Calculated properties

| Compound | Space group | Case | lab value | Functional | Remark | Electron effective mass [m_e] |
|---|---|---|---|---|---|---|
| AlSc2GaN4 | No. 12 | - | - | GGA-PBE | doubtful | 0.45 |
| AlNbO4 | P2/c | - | - | GGA-PBE | - | 1.39 |
| alpha-cuprous aluminum tetrachloride | - | under +3% shear between [001] and [110] | - | GGA-PBEsol | - | 0.40 |
| GaAl3N4 | No. 115 | - | - | TASK | - | 0.36 |
| InGa2YN4 | No. 156 | - | - | r²SCAN | - | 0.15 |
| lanthanum scandate (LaScO3) | No. 156 | - | - | LDA | - | 1.01 |
| cubic perovskite barium titanate | - | +2.4% biaxial (001) strain at constant perpendicular cell length | BaTiO3 (P4mm): electron mass = 6.5 m_e (n-type) | GGA-PBE | - | 0.63 |
| Mo2STe3 | P3m1 | - | - | rev-vdW-DF2 | doubtful: the gap is so narrow that the bands may be inverted | 0.83 |
| Sc2Ge2Te5 | No. 164 | - | - | rVV10 | - | 0.52 |
| PbZn3Se2Te2 | Pm | - | - | GGA-PBEsol | - | 0.34 |
| GaAlP2 | No. 160 | - | - | GLLB-SC | - | 0.34 |
| Ge2SSe | No. 11 | uniaxially strained by +1.5% along [010] | - | rev-vdW-DF2 | - | 0.26 |
| In2PI | No. 187 | - | - | rev-vdW-DF2 | doubtful | 1.62 |
| BiAsN2F2 | No. 15 | under +3% shear between [001] and [010] | - | PBE+D3 | doubtful: the k-points may have missed a band edge, or a crossing of bands | 0.79 |
| ScVCl8 | No. 3 | at the lattice parameters of ScNbCl8 | - | PBE+D3(BJ) | - | 3.02 |
| AgLaO2 | No. 166 | - | - | PBE+D3 | - | 0.36 |
| wurtzite boron nitride | - | - | - | vdW-DF-cx | - | 0.41 |
| fluorite-type SrCl2 | Fm-3m | +1% biaxial strain in the (001) plane | - | GGA-PBE | - | 0.39 |
| Al3B4N7 | Cm | at 2 GPa | - | GLLB-SC | - | 0.48 |
| scheelite hafnium germanate | - | uniaxially strained by -1.5% along [100] | - | GGA-PBE | doubtful | 0.72 |
| YScB2N4 | No. 8 | - | - | GGA-PBE | doubtful | 1.00 |
| HfSnO4 | No. 51 | -4.5% biaxial (100) strain at constant perpendicular cell length | - | r2SCAN+D3(BJ)-ATM | - | 0.69 |
| Sc2InY2N5 | No. 166 | - | - | GGA-PBEsol | - | 0.31 |
| PbSb2O6-type strontium metaantimonate | No. 162 | - | - | PBE+D3(BJ) | - | 0.40 |